First-principles data

Q: What does PBEsol give for the (110) surface of Ba3O (space group Cmme) (9.0 Å film)?
A: The surface energy σ is 0.37 J/m².

Task: estimate the PET-MAD-S 1.6 (machine-learned potential) result for Au₂GeSb (space group Pmmn) (remark: without LO-TO splitting).
Answer: highest phonon wavenumber at q = 0 (without LO–TO splitting) 185 cm⁻¹